Calculated properties

| Compound | Space group | Case | Functional | Remark | Result | measured |
|---|---|---|---|---|---|---|
| BaNiSi | Pnma, No. 62 | - | r2SCAN meta-GGA | - | net magnetization 0.00 μB/atom | - |
| BrLuTe | P2₁/m, No. 11 | (001)-oriented surface | r2SCAN+D4 | - | surface energy σ 0.07 J m⁻² | - |
| LuNaO₂ | C2/m, No. 12 | - | DFT (PBEsol) | - | average volume per atom 12.7 Å³/atom | - |
| Al₂Au₂C₃V₆ | P3̄m1, No. 164 | (0001)-oriented surface | r2SCAN meta-GGA | - | surface energy σ 1.02 J m⁻² | - |
| HfCu4Al8 | I4/mmm | - | r2SCAN meta-GGA | - | crystallographic density D_x 5.76 g/cm³; decomposition energy (negative if stable) 48 meV atom⁻¹; E_coh 4.15 eV atom⁻¹; N(E_F) 0.27 per eV per atom | - |
| Mo₆Se₈Tl | R3̄, No. 148 | (112̄3)-oriented surface | r2SCAN meta-GGA | - | surface energy σ 0.36 J m⁻² | - |
| SrPd2Si2 | I4/mmm | - | r2SCAN+rVV10 | - | net magnetization 0.00 μB/atom | - |
| Si: the Si(001) surface with 2 P and 4 H added, structure f89a2c | - | - | Our DFT code (PBEsol) | - | ΔE vs. initial structure -1.92 eV | - |
| AgCuI2 | P4/nmm | - | r2SCAN+D4 | - | crystallographic density D_x 6.08 g/cm³; decomposition energy (negative if stable) 29 meV atom⁻¹ | - |
| Hf2TiSe2S4 | R-3m | - | r2SCAN meta-GGA | - | calculated electronic band gap 0.00 eV | - |
| α-protactinium metal | - | (310)-oriented surface | r2SCAN meta-GGA | - | surface energy σ 1.75 J m⁻² | - |
| I₂Te₂Th | C2/m, No. 12 | - | r2SCAN+rVV10 | - | crystallographic density D_x 6.14 g/cm³; decomposition energy (negative if stable) -10 meV atom⁻¹; E_coh 4.02 eV atom⁻¹ | - |
| Ra3SbN | Pm-3m | (110) surface | r2SCAN+rVV10 | - | work function 1.61 eV | - |
| La2Rh2InSnGe2 | Immm | (013) surface | RPBE | - | E_ad of H using RPBE -0.33 eV; RPBE adsorption energy of CH₃ 0.48 eV; relative adsorption energy E_ad(H) − E_ad(CH₃) at the RPBE level -0.82 eV | - |
| Ba2MgGe2 | P4/mbm | (100) surface | r2SCAN meta-GGA | - | surface energy σ 0.50 J m⁻² | - |
| WMoO6 | Pmn21 | - | r2SCAN meta-GGA | - | average volume per atom 12.9 Å³/atom | - |
| BP:Be ([Be] = 10^18.4 cm⁻³, growth temperature 1100 °C, anion share 1) | - | - | Our DFT code (r2SCAN) | in holes, at the solubility limit | log₁₀(doping limit/cm⁻³) 18.01 | - |
| CrOCl | Pmmn | compare: mixture | DFT (PBEsol) | - | PBEsol equilibrium volume 16.49 Å³/atom; PBEsol formation enthalpy ΔH_f at 0 K -1.599 eV atom⁻¹; maximum local magnetic moment (PBEsol) 2.38 μ_B | formation enthalpy -566.47 kJ/mol (298 K) |
| thallous nitrite | Amm2, No. 38 | (100)-oriented surface | r2SCAN+rVV10 | perhaps lowered by a distortion | surface energy σ 0.30 J m⁻² | - |
| GaAs: GaAs with 2 N and 1 H added, and 2 As and 1 Ga removed, in charge state −2, structure 17218a | - | - | Our DFT code (PBEsol) | - | ΔE vs. initial structure -0.35 eV | - |
| In₂Ir₂La₃Si₂ | P4̄m2, No. 115 | - | DFT (PBEsol) | - | calculated electronic band gap 0.00 eV | - |
| NiAl (B₂) under conditions of aluminum richness 0.35 | - | - | Quantum ESPRESSO (PBE, unrelaxed) | - | contribution of {100} facets to the total surface area 1.33 %; average work function 4.88 eV | - |
| HfO2: monoclinic HfO2 with 1 Ag, 1 C, 1 O and 1 H added, in charge state +2, structure e66b34 | - | - | Our DFT code (PBEsol) | - | ΔE vs. initial structure 1.26 eV | - |
| HfMg₂O₁₁Ta₆ | P3̄m1, No. 164 | - | r2SCAN meta-GGA | - | calculated lowest direct bandgap 0.16 eV | - |